Within HSE06 hybrid DFT, MoN2Ti (P-6m2, #187) (remark: the magnetic order is undecided) is found to have a highest magnetic moment on any atom of 0.16 μB, a magnetization of 0.10 T and an energy change from FM to the most stable non-FM ordering of 7.4 meV per magnetic atom. Within r2SCAN meta-GGA, GaLuO3 (P63cm, #185) is found to have a largest squared coupling factor of the longitudinal thickness mode of 0.0 %, a maximum longitudinal piezoelectric strain coefficient of 0.5 pC/N, a highest longitudinal piezoelectric stress constant of 0.11 C/m², a maximum e31,f of 0.12 C/m², a maximum longitudinal piezoelectric voltage coefficient of 4.6 mV m/N and a max. harvester FoM e31,f²/ε of 0.1 GPa. Al4La4O15SrTi (Pmma, #51) was studied in r2SCAN meta-GGA, where its enthalpy of formation equals -3.58 eV/atom. Within r²SCAN+U, FeO4U (Pca21, #29) is found to have a shear modulus G of 53 GPa and an elastic modulus of 141 GPa. AlN2Sc3 (P63/mmc, #194) was studied in r2SCAN meta-GGA, where its ρ(300 K) for 8 nm × 8 nm wire (r2SCAN, SOC-corrected where applicable) equals 31.5 μΩ cm, its electron transport relaxation time τ_tr at room temperature (Drude model, r2SCAN, incl. any SOC correction) equals 10.5 fs, its phonon contribution to the resistivity at 77 K from Ziman's formula with the r2SCAN functional and any spin-orbit coupling (SOC) correction equals 4.61 μΩ cm, its plasma frequency (r2SCAN, with any SOC correction) equals 3.94 eV, its (1/ρ)(dρ/dT) of the phonon-limited resistivity at room temperature in r2SCAN with any SOC correction equals 0.381 % per K and its resistivity along the most resistive direction divided by that along the least resistive (r²SCAN, any spin-orbit correction included) equals 11.02. Within DFT (PBEsol), Co5Cu (Amm2, #38) is found to have an average transport spin polarization P (phonon scattering only) of 93 %, a highest spin polarisation of the phonon-limited conductivity along any direction of 96 %, an absolute value of the average spin polarisation of the phonon-limited current of 93 % and a lowest principal resistivity ρ_min at room temperature (phonon scattering only) of 2.64 μΩ cm. Within r²SCAN, without spin-orbit coupling, at 300 K, Sc2Se4Sr (Fd-3m, #227) is found to have a conduction-band density of states effective mass of 1.17 m_0 and a valence-band DOS effective mass of 15.76 m_0. Within Boltzmann equation in r²SCAN, with Si's mass set to 72.6, GeN4SiZn2 (P21, #4) (temperature: 300, mass of: Si, mass: 72.6) is found to have a κ_l,avg (300 K, BTE, r2SCAN, mass of one element modified) of 56.56 W/m·K, a r2SCAN Boltzmann-transport lattice thermal conductivity κ_l along the best-conducting direction at room temperature after mass substitution on one element of 61.62 W/m·K, a lowest directional κ_L at room temperature (r2SCAN, phonon BTE, mass of one element altered) of 53.88 W/m·K, a r2SCAN-BTE phonon thermal conductivity anisotropy factor (highest/lowest direction) at room temperature after changing the atomic mass of one element of 1.14, an isotopically pure average lattice thermal conductivity at room temperature (r2SCAN, BTE, one element's mass changed) of 59.75 W/m·K and an average phonon linewidth-to-frequency ratio at room temperature from the r2SCAN Boltzmann transport equation with the mass of one element modified of 0.75 %. Within HSE06 hybrid DFT, AsLuO4 (I41/a, #88) is found to have a calculated band-gap energy of 5.87 eV. BeCaO5Y2 (Pna21, #33) was studied in PBE0, where its magnetic moment equals 0.00 Bohr magnetons per atom. Na2Pb3S4 (C2/m) was studied in r²SCAN+rVV10, where its D_calc equals 5.41 g/cc, its E_hull (compound itself excluded from the hull) equals 40 meV atom⁻¹ and its cohesion energy equals 3.48 eV/atom. Pd5Se8 (F-43m, #216) (gap: HSE06, wavelength: 193, period: 100, width: 30, height: 225) was studied in r²SCAN+rVV10, with independent particles, where its film refractive index at 193 nm equals 1.90 and its extinction coefficient κ of the film at a wavelength of 193 nm equals 0.96. Within the Bethe-Salpeter equation (on r²SCAN's bands), MgO4Te (P21/c, #14) is found to have a S_1 exciton binding energy (BSE) of 0.506 eV, a splitting between the lowest singlet and the lowest bright exciton of 299 meV, an energy of the first non-dark singlet exciton relative to the lowest singlet of 299 meV, a total oscillator strength of the lowest bright exciton of 0.50 per nm³, a lowest bright exciton oscillator strength for optimally polarised light of 1.5 per nm³ and an E(S_1) − E(T_1) of 171.5 meV. Within r2SCAN meta-GGA, P4RuSi4 (P1, #1) is found to have a minimum Grüneisen parameter of zone-center modes above 50 cm⁻¹ of 0.02, a Grüneisen constant of the highest-wavenumber vibration at the Brillouin zone centre of 0.98, a pressure coefficient dν/dP of the highest optical mode at Γ of 4.01 cm⁻¹ per GPa, a frequency of the highest optical mode at q = 0 neglecting LO–TO splitting of 525 1/cm, a pressure derivative of the highest Raman-active phonon frequency of 4.01 cm⁻¹ per GPa and a bulk modulus K under hydrostatic loading of 129 GPa. Within r2SCAN meta-GGA, Os2Ti3Zn (P-3m1, #164) is found to have a shear modulus G of 95 GPa and an elastic modulus of 247 GPa. Er2O6Te (P42/mnm, #136) was studied in HSE06 hybrid DFT, where its D_calc equals 7.78 g/cc and its E_hull (compound itself excluded from the hull) equals 59 meV atom⁻¹. Within G0W0 with spin-orbit coupling, Ga4Sb2SeSn (I-42m, #121) is found to have a calculated band-gap energy of 0.38 eV. Within r2SCAN meta-GGA, AlSnO3 (P-31m) is found to have a bulk modulus B_0 of 117 GPa. Within r²SCAN+rVV10, Hf7O16Sr2 (R-3, #148) is found to have a mean atomic volume of 12.4 Å3/atom. Within r2SCAN meta-GGA, A15 BiNb3 is found to have a r.m.s. velocity on the Fermi surface of 3.13 10⁵ m/s, a plasma frequency along the a axis of 2.13 eV, a plasma energy along the b direction of 2.13 eV and a c-axis plasma frequency of 2.13 eV. Within r²SCAN with independent particles and HSE06's gap, at long wavelengths, Ga2S2Te (I41md, #109) is found to have an independent-particle birefringence Δn in the long-wavelength limit of 0.016 and a n(0) (IPA) of 2.45. Within r²SCAN+rVV10, the (100) facet of Bi2Se2Te (Pnma, #62) is found to have a surface energy per unit area of 0.20 J m⁻². The (111) surface of Ti4NbGe3 (I4/mcm) was studied in r2SCAN meta-GGA, where its surface energy per unit area equals 1.98 J m⁻². Within r2SCAN meta-GGA, C40 Ge2Nb is found to have a mean atomic volume of 16.2 Å3/atom.